Simulation summary

Calculations on the 14 O atoms (those within 4 Å of the defect) at an O vacancy (charge 0; the missing O was bonded to 1 In, 1 Ga and 1 Zn; nearest metals In at 1.8 Å, Ga at 2.5 Å, Zn at 2.6 Å, Zn at 2.7 Å and In at 3.3 Å) in amorphous 3:2:1 indium-gallium-zinc oxide with r2SCAN (remark: not checked against measurements; a learned potential made the glass; it may ionize in a larger cell) yield a site-averaged initial-state O 1s CLBE shift relative to the same sites without the defect of -0.01 eV. With r2SCAN, we obtain for the 14 O atoms (those within 4 Å of the defect) at an O vacancy holding one H (charge +1; as H on metal; the missing O was bonded to 2 In and 2 Ga; nearest metals In at 2.1 Å, Ga at 2.2 Å, Ga at 2.4 Å, In at 2.5 Å and Zn at 2.9 Å) in amorphous 2:3:1 indium-gallium-zinc oxide (remark: not checked against measurements; a learned potential made the glass; without the cell's charged background, about 0.2 eV higher per unit of positive charge) a site-averaged initial-state O 1s CLBE shift relative to the same sites without the defect of 0.01 eV.